We ran DFT-r2SCAN on the (010) surface of CoRhAs2 in P21/m (7.0 Å film) and found that its surface energy is 1.23 J/m^2.
We ran DFT (LDA) on a (001) film of NiAu2Zn2 (about 11 Å thick (on the ordered crystal's own axes), with Cu for the outermost Zn) and found that its work function φ is 4.96 eV.